We ran HSE on a SrAl2H2(11-20) slab (P-3m1) (9.0 Å thick layer) and found that its theoretical band gap is 0.00 eV.

When MnNiZn3Cd3 (Amm2) is calculated with PET-OMat-S (machine-learned potential), the transverse speed of sound in a polycrystal is 1.785 km/s and the elastic Debye temperature is 233.2 K.

We ran r²SCAN on a Cd dopant on an Al site (CdAl) in CrAlF6 (R-3) (1/4 substitution) and found that its net spin moment of the cell is 11 μB and its largest spin moment on one atom is 2.541 μB.

We ran r²SCAN+D3(BJ) on neutral Nb on the Ta site (NbTa) (site 2 of 4) in Ta4NbWP6 (Imm2) (36-atom supercell, referenced to the pure elements) and found that its formation energy is -0.17 eV.

When a (110) film of Au2AgZn (about 10 Å thick, with Cd for the outermost Ag) is calculated with r²SCAN (remark: doubtful), the density of states within about 0.2 eV of the Fermi level is 0.318 states/eV per atom.

When Th3P4-type Np3As4 (I-43d) is calculated with r²SCAN, the density of states within about 0.4 eV of the Fermi level is 0.720 states/eV per atom, the spin polarisation near the Fermi level is 71.80 % and the largest spin moment on one atom is 3.189 μB. In experiments on it, the ordered moment is 1.74 μB (Th3P4 type, for Np).

When a neutral Pd vacancy in Sc3RuPd2 (P4/mmm) (24-atom cell) is calculated with r²SCAN, the density of states within about 0.4 eV of the Fermi level is 0.507 states/eV per atom.

When Ti substituting for In in CuInTe2 (I-42d) (1 in 10) is calculated with r²SCAN, the substitution energy is -0.11 eV.